Calculated properties

compound; system; functional; remark; per-cell infrared absorption intensity for light polarized normal to the surface [km/mol]
otherwise H-terminated Si(110); "band of the twist of BH2 bonded to two Ge (mixed with the wag of H bonded to B and Ge; one mode per cell) at the reacting site after the step B2H6(g) → BH3* + BH3(g) (at two bonded surface atoms (bare Ge and bare Ge)), simulation cell of 1.3 nm²"; PBEsol; "not checked against measurements; the product may have lower forms"; 0.8